bare (001) surface of monoclinic HfO2, surface O atom (bonded to 3 Hf; 2.7 Å below the adsorbate-free surface's top heavy atom) beside intact adsorbed SiMe3(NMe2), adsorbed at a surface density of 0.95 × 10¹⁴ per cm² by r²SCAN ΔSCF on r²SCAN+rVV10 geometries (remark: its lab check passed, but had no case like this; the surface is metastable, as it has a lower form; a bond of the surface opens) → O 1s binding energy (referenced to the vacuum level of the adsorbate-free surface, calibrated to one measured line) 535.72 eV, O 1s binding energy shift relative to the substrate peak -0.32 eV, initial-state term of ΔE_B(O 1s) relative to the substrate line -0.35 eV, ΔBE_final(O 1s) vs. substrate peak 0.03 eV
cubic Ni3 Si1 [#221], Nb interstitial defect by optB86b-vdW on r²SCAN geometries (remark: not checked against measurements; a lower, disordered structure isn't counted; it pushes an atom of Ni off its site) → dissolution energy of Nb, referenced to bulk Nb 3.79 eV
O/Al(110) at a coverage of 1.1 atoms/nm², recoil ejection of Al from the surface, Al launched straight out along the surface normal, E_recoil = 5.551 eV, 6×Al-Al + 1×Al-O bonds, 0.43 Å under the highest atom, A = 0.90 nm², T = 0 K, one run by r²SCAN molecular dynamics → ΔPE at 8.53 fs 0.34 eV, ΔPE at 17.57 fs 0.81 eV, ΔPE at 25.48 fs 1.26 eV, ΔPE at 35.68 fs 1.93 eV, ΔPE at 47.13 fs 2.65 eV, ΔPE at 58.12 fs 3.23 eV
gaseous Si(OMe)3(acac), name: (acetylacetonato)trimethoxysilane by ωB97M-V//ωB97X-D3(BJ) → C 2p weight in the hole orbital created by vertical ionization 48 %, O 2p weight in the hole orbital created by vertical ionization 45 %, H 1s weight in the hole orbital created by vertical ionization 4 %, root-mean-square (RMS) radius of the orbital from which the electron is removed in vertical ionization 2.3 Å
non-crystalline In-Ga oxide of metal composition In:Ga = 1:5, Ga atom (bonded to 5 O at 1.90 to 1.98 Å), defect-free, melt-quenched sample 5 by HSE06 on r²SCAN geometries (remark: such values missed their lab check; a learned potential made the glass) → C_Q (e²qQ/h) of ⁷¹Ga -12.3 MHz
bixbyite In2O3 [Ia-3], Al on In's site next to Mo on In's site, charge +3, C1 symmetry, local vibrational mode: the highest of 3 found about its light atoms, mostly of atoms other than the defect's Al by r2SCAN (remark: its lab check passed, but had no case like this; the structure may be metastable in r2SCAN; further local modes may be missing; may lie within the host's longitudinal optical band) → ν_harm 642 cm⁻¹
TiO2-terminated tetragonal SrTiO3 (001), bare before modification, with 2.5 O/nm² substituted by 2 Cl each, reaction O(surface) + Cl2(g) → 2 Cl(surface) + 1/2 O2(g), lateral cell area of 1.21 nm² by HSE06//r²SCAN+rVV10 (remark: not checked against measurements) → integral reaction energy at this coverage, averaged from zero coverage -1.04 eV
silanol-terminated SiO2(101) in the α-cristobalite structure, α_OH = 4.9 OH/nm² (single silanols only), reaction O-InEt2* + O3 → O-InEt(OOOEt)* (oxidant's insertion; following O-H* + InEt3 → O-InEt2* + C2H6; the grafted In is bonded to one O and one OH of the surface), 1.63 nm² slab cell by r²SCAN+rVV10 (remark: its electronic state is in doubt) → ΔE_ZPE of the TS with respect to the separated reactants -0.04 eV
adsorbed H2 on the mixed Ru/Si-terminated (110) surface of CsCl-type RuSi with a precoverage of 6.2 P atoms per nm², simulation cell of 0.97 nm² in the surface plane by optB88-vdW//rev-vdW-DF2 (remark: the same calculation in rev-vdW-DF2 missed its lab check on clean surfaces; it binds differently on the clean surface) → weakening of adsorption relative to the clean surface (positive if weaker) 0.16 eV
orthorhombic Si2 Ti1 [#63], Cl diffusing interstitially, along the migration path, Cl displaces a host Si atom and occupies its site by RPBE on rescaled r²SCAN geometries (remark: not checked against measurements; one hop wasn't confirmed by a DFT saddle, so a barrier may be higher; reaching this path from the most stable site may cost more) → diffusion barrier in the (010) plane without zero-point correction 0.83 eV, migration energy E_m within the (010) plane including r2SCAN ZPE 0.79 eV
zinc-blende GaAs, Rh-for-Ga substitution, N↑ − N↓ equivalent to 1 μB at q = +1 and 2 μB at q = 0 by HSE06 (remark: the spin is unsure; such values missed their lab check) → E_rel (q = +1, from the q = 0 geometry) 0.14 eV, HR factor, q = +1, starting at the q = 0 geometry 10, effective vibrational energy ħΩ of the charge +1 state along the +1/0 configuration coordinate 13 meV, E_rel (q = 0, from the q = +1 geometry) 0.15 eV, HR factor, q = 0, starting at the q = +1 geometry 10, effective vibrational energy ħΩ of the charge 0 state along the +1/0 configuration coordinate 13 meV
4H-SiC [P63mc], Si on C's site next to Ti on Si's site, 4H polytype, charge +3, spin 1/2, on the quasi-cubic site of C and the quasi-cubic site of Si, about Cs symmetry by HSE06 (remark: the ground state is unsure) → total net spin on carbon atoms 0.16 electrons, total net spin on silicon atoms 0.25 electrons, total net spin on titanium atoms 0.59 electrons